## VWS2Te2 [P3m1, No. 156]
PBE results
net magnetization: 0.13 μB/atom

## SiSeI2 [C2/m, No. 12]
r2SCAN results
average DOS within approximately ±0.2 eV of the Fermi level: 0.400 states/eV per atom